Calculated properties

Compound, Space group, Functional, Result
CaMgGa2, P4/mmm, r2SCAN meta-GGA, field gradient Vzz (Ca) -1.53 ×10²¹ V/m²; field gradient's asymmetry (Ca) 0.00; quadrupole coupling size (Ca) 1.51 MHz; highest NQR line (Ca) 0.324 MHz; field gradient Vzz (Mg) -0.06 ×10²¹ V/m²; field gradient's asymmetry (Mg) 0.00
PbBiInCl6, P-31c, r2SCAN+rVV10, field gradient Vzz (Pb) 5.53 ×10²¹ V/m²; field gradient's asymmetry (Pb) 0.00; field gradient Vzz (Bi) 2.75 ×10²¹ V/m²; field gradient's asymmetry (Bi) 0.00; quadrupole coupling size (Bi) 28.0 MHz; highest NQR line (Bi) 4.67 MHz
LiCdNbO4, Cmcm, r2SCAN meta-GGA, field gradient Vzz (Li) -0.195 ×10²¹ V/m²; field gradient's asymmetry (Li) 0.12; quadrupole coupling size (Li) 0.189 MHz; highest NQR line (Li) 0.095 MHz; field gradient Vzz (Cd) -3.77 ×10²¹ V/m²; field gradient's asymmetry (Cd) 0.91
Ag2ClF, "Cmce, #64", r2SCAN meta-GGA, field gradient Vzz (Cl) 6.99 ×10²¹ V/m²; field gradient's asymmetry (Cl) 0.90; quadrupole coupling size (Cl) 13.8 MHz; highest NQR line (Cl) 7.79 MHz; field gradient Vzz (F) 4.96 ×10²¹ V/m²; field gradient's asymmetry (F) 0.63
SrZnAl3, "I-4m2, #119", r2SCAN meta-GGA, field gradient Vzz (Sr) 1.88 ×10²¹ V/m²; field gradient's asymmetry (Sr) 0.00; quadrupole coupling size (Sr) 13.9 MHz; highest NQR line (Sr) 2.31 MHz; field gradient Vzz (Zn) -3.57 ×10²¹ V/m²; field gradient's asymmetry (Zn) 0.00
ZrMnGa, "Imma, #74", r2SCAN meta-GGA, field gradient Vzz (Zr) 3.74 ×10²¹ V/m²; field gradient's asymmetry (Zr) 0.84; quadrupole coupling size (Zr) 15.9 MHz; highest NQR line (Zr) 4.32 MHz; field gradient Vzz (Mn) 2.66 ×10²¹ V/m²; field gradient's asymmetry (Mn) 0.73
Zr4CoSi, "I422, #97", r2SCAN meta-GGA, field gradient Vzz (Zr) 8.65 ×10²¹ V/m²; field gradient's asymmetry (Zr) 0.61; quadrupole coupling size (Zr) 36.8 MHz; highest NQR line (Zr) 10.4 MHz; field gradient Vzz (Co) -1.63 ×10²¹ V/m²; field gradient's asymmetry (Co) 0.09
Sc2MgZr, "P4mm, #99", r2SCAN meta-GGA, field gradient Vzz (Mg) -0.51 ×10²¹ V/m²; field gradient's asymmetry (Mg) 0.00; quadrupole coupling size (Mg) 2.48 MHz; highest NQR line (Mg) 0.743 MHz; field gradient Vzz (Zr) 2.70 ×10²¹ V/m²; field gradient's asymmetry (Zr) 0.00
AgAl5Te8, "C2, #5", r2SCAN+rVV10, field gradient Vzz (Ag) 0.98 ×10²¹ V/m²; field gradient's asymmetry (Ag) 0.78
AgZnIn4, "P4/mmm, #123", r2SCAN meta-GGA, field gradient Vzz (Ag) -0.78 ×10²¹ V/m²; field gradient's asymmetry (Ag) 0.00; field gradient Vzz (In) 0.54 ×10²¹ V/m²; field gradient's asymmetry (In) 0.82; quadrupole coupling size (In) 10.1 MHz; highest NQR line (In) 1.59 MHz
NaSrP, "P-62m, #189", r2SCAN+rVV10, field gradient Vzz (Na) -0.54 ×10²¹ V/m²; field gradient's asymmetry (Na) 0.59; quadrupole coupling size (Na) 1.35 MHz; highest NQR line (Na) 0.714 MHz; field gradient Vzz (Sr) 6.21 ×10²¹ V/m²; field gradient's asymmetry (Sr) 0.06
KCo2ScCl8, "C2/m, #12", r2SCAN+U+rVV10, field gradient Vzz (K) -1.64 ×10²¹ V/m²; field gradient's asymmetry (K) 0.10; quadrupole coupling size (K) 2.39 MHz; highest NQR line (K) 1.20 MHz; field gradient Vzz (Co) 1.67 ×10²¹ V/m²; field gradient's asymmetry (Co) 0.18